Simulation summary

[r²SCAN] ZnBe3Se4 [P63mc], temperature: 300: lattice thermal conductivity in its best direction at 300 K by the Boltzmann equation in r2SCAN = 24.31 W/(m K), mean lattice thermal conductivity with one isotope of each element at 300 K by the Boltzmann equation in r2SCAN = 25.18 W/(m K), share of the heat-carrying phonons' scattering that is by four-phonon collisions at 300 K by the Boltzmann equation in r2SCAN = 5.4 %, free path beyond which half of the heat is carried at 300 K by the Boltzmann equation in r2SCAN = 183.3 nm, lattice thermal conductivity along a at 300 K by the Boltzmann equation in r2SCAN = 21.53 W/(m K), lattice thermal conductivity along b at 300 K by the Boltzmann equation in r2SCAN = 21.53 W/(m K)
[r²SCAN] Be6SiO8 [I-42m], temperature: 300: lattice thermal conductivity in its best direction at 300 K by the Boltzmann equation in r2SCAN = 102.96 W/(m K), mean lattice thermal conductivity with one isotope of each element at 300 K by the Boltzmann equation in r2SCAN = 101.81 W/(m K), share of the heat-carrying phonons' scattering that is by four-phonon collisions at 300 K by the Boltzmann equation in r2SCAN = 2.0 %, free path beyond which half of the heat is carried at 300 K by the Boltzmann equation in r2SCAN = 98.3 nm, lattice thermal conductivity along a at 300 K by the Boltzmann equation in r2SCAN = 102.96 W/(m K), lattice thermal conductivity along b at 300 K by the Boltzmann equation in r2SCAN = 102.96 W/(m K)
[r²SCAN] Rb3Ba4AgHf2Zr2Nb4O24 [Cmm2], temperature: 300: lattice thermal conductivity in its best direction at 300 K by the Boltzmann equation in r2SCAN = 3.36 W/(m K), mean lattice thermal conductivity with one isotope of each element at 300 K by the Boltzmann equation in r2SCAN = 3.22 W/(m K), share of the heat-carrying phonons' scattering that is by four-phonon collisions at 300 K by the Boltzmann equation in r2SCAN = 15.1 %, free path beyond which half of the heat is carried at 300 K by the Boltzmann equation in r2SCAN = 5.5 nm, lattice thermal conductivity along a at 300 K by the Boltzmann equation in r2SCAN = 3.13 W/(m K), lattice thermal conductivity along b at 300 K by the Boltzmann equation in r2SCAN = 3.14 W/(m K)
[r²SCAN] half-Heusler TiNiPb [F-43m], temperature: 300: lattice thermal conductivity in its best direction at 300 K by the Boltzmann equation in r2SCAN = 18.76 W/(m K), mean lattice thermal conductivity with one isotope of each element at 300 K by the Boltzmann equation in r2SCAN = 19.76 W/(m K), share of the heat-carrying phonons' scattering that is by four-phonon collisions at 300 K by the Boltzmann equation in r2SCAN = 17.0 %, free path beyond which half of the heat is carried at 300 K by the Boltzmann equation in r2SCAN = 99.0 nm, lattice thermal conductivity along a at 300 K by the Boltzmann equation in r2SCAN = 18.76 W/(m K), lattice thermal conductivity along b at 300 K by the Boltzmann equation in r2SCAN = 18.76 W/(m K)